Calculated properties

[rev-vdW-DF2] MnNiP2S6 (C2), -1.2% biaxial strain in the (001) plane: lattice constant a = 5.813 Å, lattice constant b = 10.08 Å, lattice constant c = 6.639 Å, density = 3.281 g/cm³, mean distance to the nearest neighbour = 2.127 Å, shortest distance from S to its first shell of neighbours = 2.038 Å
[GGA-PBEsol] tetragonal BaFe2As2 (I4/mmm), +1% biaxial strain in the (001) plane: strain normal to the (001) plane = -1.333 %